Computed values

With harmonic transition-state theory on optB88-vdW//rev-vdW-DF2, we obtain for the reaction MoCp2* + O* → Mo(Cp)* + cyclo[CH(O)CHCHCHCH]* on Mo(111) (remark: the same calculation in rev-vdW-DF2 missed its lab check on barriers; only an estimate, as no saddle converged) a log₁₀(k1/s⁻¹), forward step, per site with θ = 1 for each adsorbed reactant, T = 200 °C of -9.4, a log₁₀(k1/s⁻¹), forward step, per site with θ = 1 for each adsorbed reactant, T = 300 °C of -5.6, a log₁₀(k1/s⁻¹), forward step, per site with θ = 1 for each adsorbed reactant, T = 400 °C of -2.8 and a log₁₀(k_−1/s⁻¹), reverse step, per site with θ = 1 for each reacting adsorbate, T = 300 °C of 1.2.